Simulation summary

| Compound | Space group | Case | Method | Remark | Result | observed |
|---|---|---|---|---|---|---|
| Fr₂Ga₂OSb₂ | C2/m, monoclinic | - | DFT-HSE06 | - | lowest optical phonon at the zone centre (negative if imaginary) 33.83 cm⁻¹ | - |
| As₂Li₃Y | P-3m1, trigonal | - | DFT-r2SCAN | - | formation energy -1.2 eV per atom | - |
| MoCo2 | Cmcm | at 20 GPa | DFT-PBEsol | - | volume 11 Å³ per atom | - |
| Cd₅S₄Se | R3m, rhombohedral | - | DFT-HSE06 | - | calculated smallest direct gap 1.682 eV | - |
| O₁₂V₆W | R-3, rhombohedral | - | DFT-PBEsol | - | volume 10 Å³ per atom | - |
| LiNaSe₄SiZn | Pc, monoclinic | - | DFT-PBEsol | - | formation energy -0.8 eV per atom | - |
| B2PSb | R3m | at 4 GPa | PET-OMAD-S (machine-learned potential) | - | mean lattice thermal conductivity at 300 K 140.4 W/(m K); lattice thermal conductivity across the c axis at 300 K 154.9 W/(m K); lattice thermal conductivity along the c axis at 300 K 111.6 W/(m K); mean lattice thermal conductivity at 300 K with a single isotope of each element 163.9 W/(m K) | - |
| Co2PdSi2 | P4/mbm | - | SevenNet-0 (machine-learned potential) | - | bulk modulus 199 GPa | - |
| CuAu-ordered CuInSe₂ | - | - | LAK | doubtful: it includes the strain energy of another functional's geometry | formation energy -0.6 eV per atom | CuInSe2 (I-42d): formation enthalpy -200 kJ/mol |
| S₇Sn₃TeV | P3m1, trigonal | on the lattice of Sn3ZrS7Te | rVV10 | - | calculated band gap 0.0 eV | - |
| Nb3Sc2Zn | P4/mmm | on the lattice of Zr3Sc2Zn | DFT (LDA) | - | density of states within about 0.2 eV of the Fermi level 1.152 states/eV per atom | - |
| C₆GeSi₅ | P-4m2, tetragonal | - | GFN1-xTB (tight binding) | - | volume 11 Å³ per atom | - |
| NbNi₂TiZn₂ | P-3m1, trigonal | -2% uniaxial strain along [1-100] | DFT-HSE06 | - | calculated band gap 0.0 eV | - |
| CdMgSe₄Zn₂ | R3m, rhombohedral | on the lattice of MgCdZn2S4 | DFT-PBEsol | doubtful | mean electronic relative permittivity 6.684; long-wavelength refractive index (mean over directions) 2.585 | - |
| TiWCAs | P63mc | - | DFT-PBEsol | - | phonon-limited resistivity at 300 K 28 μΩ cm | - |
| CdIn2SiO6 | R3 | on the lattice of ZnIn2SiO6 | DFT-r2SCAN | - | calculated smallest direct gap 2.732 eV | - |